elemental silicon-I, substitutional Nb atom (Nb_Si), charge 0, spin 1/2, about D2d symmetry | r2SCAN on HSE06 geometries | net spin on all the Nb atoms 0.76 electrons | net spin on all the Si atoms 0.24 electrons
amorphous 4:2:3 indium-gallium-zinc oxide, In atom (bonded to 5 O; 3.49 Å from the defect) at an O vacancy holding one H (charge +1; as H on metal; the missing O was bonded to 3 In and 1 Zn; nearest metals In at 2.1 Å, In at 2.3 Å, Zn at 2.4 Å, In at 2.7 Å and Zn at 3.1 Å) | HSE06 on r2SCAN geometries (remark: such values missed their lab check, which had only other elements; a learned potential made the glass) | quadrupole coupling C_Q of ¹¹⁵In 143 MHz